DFT results

## trigonal Ti2TaAlC2 [P-3m1, no. 164]
PBEsol results
C33: 332.9 GPa
C44: 148.3 GPa
VRH Poisson's ratio: 0.199

## tetragonal RhCo8S8 [I4/mmm, no. 139]
PBEsol+DMFT results
largest paramagnetic-state d-shell local moment at long times: 0.139 μ_B
max. d-shell μ_inst: 1.456 μ_B

## rhombohedral La2NiTiO6 [R-3, no. 148], (11-20) surface, film thickness 8.3 Å
HSE06 results
remark: not the ground state
magnetic moment per atom: 0.2 μB/atom

## rhombohedral Mg3YNi8 [R3m, no. 160], Cd_Mg defect (next to 4 Mg and 12 Ni), 1 out of 12
PBEsol results
substitutional energy: 0.5 eV

## rhombohedral CuInTe2 [R3m, no. 160]
MS-PBEl results
density of states N(E) averaged over approximately E_F ± 0.4 eV: 0.146 states/eV per atom

## tetragonal Sn4BiTe5 [I4/m, no. 87], I_Te defect (next to 1 Bi and 5 Sn), 1 out of 15
r²SCAN results
density of states N(E) averaged over approximately E_F ± 0.4 eV: 0.437 states/eV per atom

## orthorhombic CsGaBr4 [Pnma, no. 62], (100) surface, film thickness 18.2 Å
r²SCAN results
⟨d_NN⟩: 2.566 Å
height difference between the highest and lowest nuclei in the film: 16.96 Å
shortest interatomic contact: 2.320 Å

## trigonal RbCoBiCl6 [P312, no. 149]
SevenNet-0 (machine-learned potential) results
C44: 6.29 GPa
VRH Poisson's ratio: 0.362
polycrystalline P-wave velocity: 2.826 km/s
isotropic aggregate V_S: 1.312 km/s
Debye temperature (elastic): 138.5 K

## tetragonal Mg3RhAg2 [P4/mmm, no. 123], In_Mg defect (13-fold site), 1 out of 12
r²SCAN results
density of states N(E) averaged over approximately E_F ± 0.4 eV: 0.274 states/eV per atom

## tetragonal Ti2NbPd [P4/mmm, no. 123], (110) surface, film thickness 4.5 Å
r2SCAN+SOC results
calculated bandgap energy: 0.0 eV

## monoclinic YInGeS4 [P2_1, no. 4], Zr_Y defect, 1 out of 4
GW (G0W0 from r2SCAN) results
calculated maximum bandgap in the neighbourhood of the Fermi energy: 1.716 eV
calculated HOMO-LUMO energy gap ΔE_HL: 0.848 eV

## tetragonal Hf5Fe4Ga [P4/mmm, no. 123], (110) surface, film thickness 8.8 Å
PET-OMat-S (machine-learned potential) results
E_surf: 1.9 J m-2